Calculated properties

PBEsol run on YAlSbAsO8 (I-4m2) finished: electron effective mass = 0.35 m_e
HSE06+D3(BJ) run on FInSe (C2/m) finished: electron effective mass = 0.24 m_e
PBEsol run on Ge4Mg2Se3Te3 (Cm) (remark: doubtful) finished: electron effective mass = 0.19 m_e
PBEsol+U run on Ag3LiSSe3Ti (R3m) finished: electron effective mass = 0.94 m_e
BEEF-vdW run on Be5HgS3Se3 (P3m1) finished: electron effective mass = 0.48 m_e
PBEsol run on HNa2SbSr (P4/mmm) (remark: doubtful: the gap is so narrow that the bands may be inverted) finished: electron effective mass = 0.33 m_e
PBEsol run on Br2I2ORbTa (C2) finished: electron effective mass = 1.03 m_e
PBEsol run on CuAg2VTe4 (P-42m) (remark: doubtful) finished: electron effective mass = 1.56 m_e
r²SCAN run on GaNbO4 (I-4m2) (remark: doubtful) finished: electron effective mass = 0.57 m_e
PBEsol run on GaI4Li2Na (I4/mmm) finished: electron effective mass = 0.25 m_e
LDA run on Ga2Mg3O6 (R3m) finished: electron effective mass = 0.29 m_e
PBEsol run on Sr2BN2H (R-3m) finished: electron effective mass = 0.47 m_e